Calculated properties

According to rev-vdW-DF2//r²SCAN+rVV10, the reaction S(surface) + 1/2 O2(g) → O(surface) + 1/2 S2(g) on MoS2 monolayer with O on 0.7 S sites per nm² (1.40 nm² surface cell) (remark: not checked against measurements) has a mean ΔE_rxn from zero up to this coverage of -0.55 eV.
According to r²SCAN, the complex formed by substitutional C on the Al site and an O interstitial in alpha-alumina (#167) (charge +1, C1 symmetry, atom: the defect's C, with 4 O as neighbours) has a highest single-atom vibrational wavenumber with all other atoms frozen of 1013 cm^-1, a middle principal Einstein frequency of the atom with the rest of the lattice held fixed of 953 cm^-1 and an Einstein-oscillator wavenumber ν̃_E for one atom vibrating along its axis of smallest force constant in an otherwise rigid lattice of 937 cm^-1.
At the a collision-limit estimate on ωB97M(2)//PBE0-D3(BJ) level, the gas-phase reaction AsMe2(NCO) → AsMe2 + NCO (remark: not checked against measurements) shows an upper bound on log10(k∞/s⁻¹) at 200 °C of -20.0, an upper bound on log10(k∞/s⁻¹) at 300 °C of -13.3 and an upper bound on log10(k∞/s⁻¹) at 400 °C of -8.6.
At the r²SCAN+rVV10//rev-vdW-DF2 level, the reaction Ni(tmeda)Cl2(g) + 8 SiH2Cl2(g) → NiSi2(s) + tmeda(g) + 6 SiHCl3(g) + 5 H2(g) (tmeda: tetramethylethylenediamine) (remark: this method missed its lab check, putting depositions too far uphill) shows a reaction energy without zero-point or thermal corrections of -1.93 eV, a reaction free energy ΔG(T = 200 °C, pi = 1 bar for each gas) of -3.59 eV, a reaction free energy ΔG(T = 300 °C, pi = 1 bar for each gas) of -3.87 eV and a reaction free energy ΔG(T = 400 °C, pi = 1 bar for each gas) of -4.16 eV.
At the rev-vdW-DF2//r²SCAN+rVV10 level, (cyclopentadienyl)tris(dimethylamido)hafnium adsorbed on a full inhibitor layer of aniline (bound by aniline + OH* → C6H6N* + H2O; 4.2 per nm²) on amorphous HfO2 with 6.7 OH/nm² (1.19 nm² supercell) (remark: not checked against measurements; one patch of a glass that a learned potential made) shows an adsorption energy for molecular (undissociated) adsorption, negative if favorable of -0.65 eV.
According to r²SCAN+rVV10, the etch step (*O)3Si(OH) + HF(g) + HF(g) → (*O)3SiF + HF(g) + H2O(g) (HF replacing OH, with a second HF as the proton's relay) on OH-terminated α-cristobalite SiO2(101) (4.9 single silanols/nm²) (1.63 nm² surface cell) (remark: this method missed its lab check on barriers) has an Ea from the adsorbed state of 0.73 eV, an apparent activation barrier relative to the separated reactants of -0.45 eV, a reverse activation barrier relative to the adsorbed products of 1.32 eV and a max_(i<j) (Ej − Ei) along the reaction path, including desorption of 1.42 eV.
At the r²SCAN+rVV10 level, one molybdenum atom on an unsupported, defect-free hexagonal bilayer of SiO2 (initial adsorption site, periodic layer of 84 atoms per supercell) shows a HOMO energy relative to the vacuum level on the atom's side of -4.70 eV and an energy of the lowest unoccupied state referenced to the atom-side vacuum level of -2.52 eV.
At the PBEsol on r²SCAN+rVV10 geometries level, rutile-type TiO2 ((111) film, in-plane lattice parameters shifted 25% of the way to those of RuO2, space group C2/m, axes a ≤ b as in the ideal rutile cell) (remark: not checked against measurements; its symmetry isn't settled) shows a site-averaged aa component of the Ti Born effective charge tensor of 6.30 e, a mean titanium dynamical effective charge along the b axis of 6.30 e, an average c-axis Born charge of titanium of 7.62 e, a site-averaged aa component of the O Born effective charge tensor of -3.15 e, a mean oxygen dynamical effective charge along the b axis of -3.15 e and an average c-axis Born charge of oxygen of -3.81 e.
According to a collision-limit estimate on PBE0-D3(BJ) with Lindemann falloff, the gas-phase reaction Pt(CH3)2(cod) → Pt(CH3)(cod) + CH3 (cod: 1,5-cyclooctadiene) (remark: not checked against measurements) has an upper bound on the rate constant as log10(k/s⁻¹), 300 °C, 100 Pa N2 of -7.3.
At the optB88-vdW//rev-vdW-DF2 level, SiH3SiH2/IrSi(011), Si-terminated, axes b < a < c (remark: the same calculation in rev-vdW-DF2 missed its lab check; an adsorbate has partly split) shows a formation energy referenced to gas-phase SiH4 and H2 of -1.83 eV.
At the rev-vdW-DF2 level, RhF3 adsorbed on the Al/Rh termination of RhAl(110) (remark: this method missed its lab check; some starts fell apart, so it may be short-lived) shows a binding energy to the surface (negative if bound) of -5.00 eV and a formation energy, ΔE_form, using solid Rh, HF gas and H2 gas as references of -0.17 eV.
At the B2GP-PLYP-D3(BJ)//ωB97X-D3(BJ) level, the gas-phase dissociative electron attachment e⁻ + HNEt2 → CH3CHNHCH2CH3⁻ + H (parent molecule: diethylamine) (remark: not checked against measurements) shows an Eth (thermochemical, 0 K) of 4.21 eV.